First-principles data

| compound | symmetry | functional | remark | hole mass (harmonic mean over directions) [m_e] |
|---|---|---|---|---|
| trigonal ordered AlP0.5As0.5 | P3m1 | GLLB-SC | - | 0.410 |
| monoclinic ScB7N8 | Cm | r²SCAN+rVV10 | doubtful | 1.657 |